Formula; Case; Theory; Remark; Total energy minus the combined energy of 0.875 CaTiO3 and 0.125 NdAlO3, each in the perovskite structure [meV per formula unit]
perovskite (CaTiO3)_8 containing 1 Ca-site Nd and 1 Ti-site Al; quasi-random site occupation (one cell), zero-stress geometry; r²SCAN+rVV10; "not checked against measurements; the perovskite cell's tilts and polarity may come from its cation order"; 27.0